{"compound": "beta-Si₃N₄", "space_group": "P6₃/m, no. 176", "system": "germanium-for-silicon substitution, zero net charge", "method": "r2SCAN + T-matrix", "remark": "not checked against measurements; this method makes the pure crystal's conductivity far too high", "lowest resonance frequency in phonon scattering from the phase shifts, including broad resonances [THz]": 9.1}
{"compound": "α-GaN", "system": "palladium-for-gallium substitution, charge-neutral, N↑ − N↓ = 3", "method": "r2SCAN + T-matrix", "remark": "not checked against measurements; leaves out scattering by the defect's spin or reorientation", "lowest resonance frequency in phonon scattering from the phase shifts, including broad resonances [THz]": 3.2}
{"compound": "zinc-blende BP", "space_group": "F4̄3m, no. 216", "system": "tin-for-boron substitution, defect charge of +1", "method": "r2SCAN + T-matrix", "remark": "not checked against measurements", "lowest resonance frequency in phonon scattering from the phase shifts, including broad resonances [THz]": 3.7}
{"compound": "wurtzite ZnO", "system": "antimony-for-zinc substitution, defect charge of +1", "method": "HSE06 (partly with r2SCAN force constants) + T-matrix", "remark": "not checked against measurements; the defect's scattering is probably a little low; a charged defect's resonance can depend on the cell's size", "lowest resonance frequency in phonon scattering from the phase shifts, including broad resonances [THz]": 1.6}
{"compound": "ZnInGaO₄", "space_group": "R3m, no. 160", "system": "sodium-for-indium substitution, ordered cell, defect charge -2", "method": "PBEsol (partly with r2SCAN force constants) + T-matrix", "remark": "not checked against measurements; the defect's scattering is probably a little low; a charged defect's resonance can depend on the cell's size; the change in the bonds probably reaches beyond the atoms calculated; the real, disordered material conducts heat much less well", "lowest resonance frequency in phonon scattering from the phase shifts, including broad resonances [THz]": 3.4}
{"compound": "rutile SnO2", "space_group": "P42/mnm", "system": "P on Sn's site, charge +1", "method": "PBEsol (partly with r2SCAN force constants) + T-matrix", "remark": "not checked against measurements; the defect's scattering is probably a little low; a charged defect's resonance can depend on the cell's size", "lowest resonance frequency in phonon scattering from the phase shifts, including broad resonances [THz]": 4.4}
{"compound": "monoclinic Ga₂O₃", "system": "nickel-for-gallium substitution, octahedrally coordinated Ga site, q = +1", "method": "HSE06 (partly with r2SCAN force constants) + T-matrix", "remark": "not checked against measurements; the defect's scattering is probably a little low; a charged defect's resonance can depend on the cell's size; the change in the bonds probably reaches beyond the atoms calculated", "lowest resonance frequency in phonon scattering from the phase shifts, including broad resonances [THz]": 5.1}
{"compound": "α-Al₂O₃", "system": "carbon-for-oxygen substitution, defect charge of -2", "method": "r2SCAN + T-matrix", "remark": "not checked against measurements; the defect's scattering is probably a little low; a charged defect's resonance can depend on the cell's size; the change in the bonds probably reaches beyond the atoms calculated", "lowest resonance frequency in phonon scattering from the phase shifts, including broad resonances [THz]": 6.4}
{"compound": "diamond-cubic Ge", "system": "sodium interstitial, defect charge of +1", "method": "HSE06 (partly with r2SCAN force constants) + T-matrix", "remark": "not checked against measurements", "lowest resonance frequency in phonon scattering from the phase shifts, including broad resonances [THz]": 3.8}
{"compound": "3C-SiC", "system": "chromium-for-silicon substitution, charge-neutral, N↑ − N↓ = 2", "method": "HSE06 (partly with r2SCAN force constants) + T-matrix", "remark": "not checked against measurements; leaves out scattering by the defect's spin or reorientation; from a small supercell, whose images affect the defect strongly", "lowest resonance frequency in phonon scattering from the phase shifts, including broad resonances [THz]": 7.0}
{"compound": "C", "space_group": "Fd3̄m, no. 227", "system": "substitutional lanthanum impurity, defect charge of +1", "method": "HSE06 (partly with r2SCAN force constants) + T-matrix", "remark": "not checked against measurements; from a small supercell, whose images affect the defect strongly", "lowest resonance frequency in phonon scattering from the phase shifts, including broad resonances [THz]": 5.4}
{"compound": "c-Si", "system": "substitutional cobalt impurity, electrically neutral, paramagnetic with 1 unpaired e⁻", "method": "PBEsol (partly with r2SCAN force constants) + T-matrix", "remark": "not checked against measurements; leaves out scattering by the defect's spin or reorientation; rough, as its electronic state depends on the k-points", "lowest resonance frequency in phonon scattering from the phase shifts, including broad resonances [THz]": 1.7}
{"compound": "BN", "space_group": "F4̄3m, no. 216", "system": "antimony-for-boron substitution, defect charge +1, spin magnetic moment 1 μB", "method": "PBEsol (partly with r2SCAN force constants) + T-matrix", "remark": "not checked against measurements; the defect's scattering is probably a little low; a charged defect's resonance can depend on the cell's size; leaves out scattering by the defect's spin or reorientation; from a small supercell, whose images affect the defect strongly", "lowest resonance frequency in phonon scattering from the phase shifts, including broad resonances [THz]": 3.6}
{"compound": "wurtzite AlN", "system": "potassium-for-aluminum substitution, defect charge of -2", "method": "HSE06 (partly with r2SCAN force constants) + T-matrix", "remark": "not checked against measurements; the defect's scattering is probably a little low; a charged defect's resonance can depend on the cell's size", "lowest resonance frequency in phonon scattering from the phase shifts, including broad resonances [THz]": 3.9}
{"compound": "m-HfO₂", "system": "lithium-for-hafnium substitution, defect charge of -3", "method": "HSE06 (partly with r2SCAN force constants) + T-matrix", "remark": "not checked against measurements; the defect's scattering is probably a little low; a charged defect's resonance can depend on the cell's size; the host's anharmonic force constants fit less well than usual; rough, as an atom is too loosely held to be harmonic", "lowest resonance frequency in phonon scattering from the phase shifts, including broad resonances [THz]": 2.9}
{"compound": "cubic InP", "space_group": "F4̄3m, no. 216", "system": "barium-for-indium substitution, defect charge of -1", "method": "r2SCAN + T-matrix", "remark": "not checked against measurements; the defect's scattering is probably a little low; a charged defect's resonance can depend on the cell's size; rough, as an atom is too loosely held to be harmonic; its structure depends on the supercell's size", "lowest resonance frequency in phonon scattering from the phase shifts, including broad resonances [THz]": 0.70}